DFT results

Ti8Si5Ge3 (Pm), +1% uniaxial strain along [010] by PBE => longest distance from Ti to its first shell of neighbours 3.107 Å, mean transverse strain -0.352 %